First-principles data

We ran DFT-LDA on the (10-11) facet of TiCo6Ge6 [P6/mmm] (film thickness 3.8 Å) and found that its DOS within ~0.2 eV of EF is 1.139 states/eV per atom.
When CdI2-type VTe2 is calculated with r2SCAN+rVV10, the DOS within ~0.2 eV of EF is 0.747 states/eV per atom, the average vF is 2.444 10⁵ m/s, the spin polarisation near the Fermi level is 74.17 % and the max. atomic spin moment ms is 1.600 μB.
When the (110) facet of CoTi [Pm-3m] (film thickness 12.5 Å) is calculated with DFT (PBE) (remark: doubtful), the DOS within ~0.2 eV of EF is 0.975 states/eV per atom.
When the (001) facet of Ti3CN2 [I4/mmm] (film thickness 12.7 Å) is calculated with DFT (PBEsol), the DOS within ~0.2 eV of EF is 0.349 states/eV per atom.
We ran DFT (PBE) on the (100) facet of PdNiGe2 [Pmn21] (film thickness 3.5 Å) and found that its DOS within ~0.2 eV of EF is 0.639 states/eV per atom.
When the (10-11) facet of GeSb2Se4 [R-3m] (film thickness 3.5 Å) is calculated with DFT (PBE), the DOS within ~0.2 eV of EF is 0.359 states/eV per atom.
When the (010) facet of CoNiGeSi [Pmc21] (film thickness 11.8 Å) is calculated with DFT (PBEsol), the DOS within ~0.2 eV of EF is 0.383 states/eV per atom.
When the (100) surface of Ti2GeSi3 [C2] (8.4 Å film) is calculated with DFT (PBEsol), the DOS within ~0.2 eV of EF is 0.481 states/eV per atom.